DFT results

formula	symmetry	case	theory	remark	result
amorphous InGaZnO₄ with a low mass density of 4.75 g cm⁻³	-	H atom (of a hydroxyl; nearest O at 0.972 and 2.45 Å; its O has Zn at 1.94 Å (which has 4 O), Zn at 2.13 Å (3 O), In at 2.17 Å (6 O)) at interstitial H (charge -1; as a hydroxyl; nearest metals Zn at 2.4 Å, In at 2.5 Å, Zn at 2.5 Å, Zn at 2.9 Å and Ga at 3.1 Å)	r2SCAN meta-GGA	such values missed their lab check, which had only other elements; a learned potential made the glass; metals trap two of the electrons, and in HSE06 such forms are almost never as stable as charge +1	²H quadrupole coupling constant C_Q 0.280 MHz; EFG asymmetry parameter η 0.04
ScAl	Pm-3m	O migration by the interstitial mechanism, under 1 bar each of H2O and H2, as if the solution stayed dilute and no compound formed	r2SCAN+rVV10 + harmonic transition-state theory on rescaled r2SCAN geometries and vibrations	not checked against measurements; beyond the dilute limit, so only a formal value	log₁₀ of the permeability Φ (atoms m⁻¹ s⁻¹) at 100 °C 25.9; log₁₀ of the permeability Φ (atoms m⁻¹ s⁻¹) at 400 °C 23.6; log₁₀ of the permeability Φ (atoms m⁻¹ s⁻¹) at 800 °C 22.7